Simulation summary

r²SCAN gives the (001) surface of ordered K0.5Na0.5RuO3 in P4/mmm (remark: may be polar) a surface energy of 0.91 J/m2.
r2SCAN+rVV10 gives the (112) surface of NbMoMn4AlSn in P4/mmm a surface energy of 1.88 J/m2.
r²SCAN gives the (101) surface of LiScO2 in Pnma a surface energy of 1.02 J/m2.
r2SCAN+rVV10 gives the (011) surface of ZnGeSb2 in Pmma a surface energy of 0.63 J/m2.
PBEsol predicts that the (010) surface of NbCrSn4 in F222 has a surface energy of 1.18 J/m2.
r²SCAN predicts that the (110) surface of Li2Pb2S3 in C2/m has a surface energy of 0.33 J/m2.
r2SCAN+rVV10 predicts that the (10-17) surface of BaIn2Sb2 in R-3m has a surface energy of 0.60 J/m2.
PBEsol gives the (10-11) surface of MgV2B6 in P63/mmc a surface energy of 2.98 J/m2.